Simulation summary

When RbK4CuBi2 (space group R-3m) is calculated with AM05 (remark: doubtful: the gap is so narrow that the bands may be inverted), the electron band mass is 0.12 mₑ. We ran WC on CdSiP2 chalcopyrite (uniaxial [110] strain of -2.4%, laterally clamped) and found that its electron band mass is 0.32 mₑ. We ran LDA on C4H9NO4Se (space group Pc) (pressure: 3 GPa) (remark: doubtful) and found that its electron band mass is 2.93 mₑ. We ran HLE17 on NaF5 (space group I41/amd) and found that its electron band mass is 0.51 mₑ. We ran rev-vdW-DF2 on hexagonal SrNiO3 (pressure: 3 GPa) and found that its electron band mass is 1.21 mₑ. We ran PBEsol on Li2CaPbCl6 (space group R3) (uniaxial [0001] strain of +3%, laterally clamped) and found that its electron band mass is 1.12 mₑ. When HgS (β, F-43m) is measured, the electron mass is 0.028 m_e. We ran HSE06+D3 on α-HgS (remark: doubtful: two programs disagree under rev-vdW-DF2) and found that its electron band mass is 0.54 mₑ. When C4H4Br2 (space group P-1) (in the C4H4I2 lattice) is calculated with rVV10, the electron band mass is 1.50 mₑ. We ran r2SCAN on Bi3NbO7 (space group C222_1) and found that its electron band mass is 0.66 mₑ. When rocksalt AlN (uniaxial [110] strain of -3%, laterally clamped) is calculated with SCAN+rVV10, the electron band mass is 0.36 mₑ. When Zn4HgS4Te (space group Cm) is calculated with r2SCAN, the electron band mass is 0.14 mₑ. We ran optB88-vdW on C6H18BGaO (space group P2_1/c) (pressure: 0.5 GPa) and found that its electron band mass is 0.90 mₑ. When Cs2BiSbO4 (space group C2) is calculated with r2SCAN, the electron band mass is 0.96 mₑ. When C3H5N3O8 (space group Cmc21) (at 4 GPa) is calculated with HISS (remark: doubtful), the electron band mass is 5.79 mₑ. Experiment gives unstrained BaTiO3 (phase not stated) an electron mass of 10 m_e (smallest effective mass, slightly oxygen-deficient). We ran vdW-DF-C09 on BaTiO3 (space group Amm2) (+3% [010]/[100] shear strain) and found that its electron band mass is 0.66 mₑ. When Cd2Zn4S5Te (space group P3) ((0001) in-plane biaxial strain of -4.5%) is calculated with r2SCAN, the electron band mass is 0.17 mₑ. We ran r2SCAN on GaAsO4 (space group C2/m) and found that its electron band mass is 0.26 mₑ. We ran HSEsol on Mg3Cd2ZnTe6 (space group P-4m2) and found that its electron band mass is 0.14 mₑ. When Li10SiP2Se12 (space group P4_2mc) (+0.5% [100] uniaxial strain) is calculated with HSE06, the electron band mass is 0.46 mₑ. When C3FN (space group P2_1/m) (pressure: 3 GPa) is calculated with GLLB-SC, the electron band mass is 1.39 mₑ. As measured, Bi2Te3 (R-3m) has an electron mass of 0.58 m_e (tetradymite, density-of-states). We ran HISS on rhombohedral Bi2Te3 (space group R-3m) and found that its electron band mass is 0.12 mₑ. When melilite-type Ba2CuGe2O7 is calculated with r2SCAN (remark: doubtful), the electron band mass is 2.06 mₑ. When C4H2N4S4 (space group C2/c) is calculated with r2SCAN+D3(BJ) (remark: doubtful), the electron band mass is 3.20 mₑ. We ran r2SCAN on Ga4AlAsSb4 (space group Imm2) (remark: doubtful) and found that its electron band mass is 0.15 mₑ.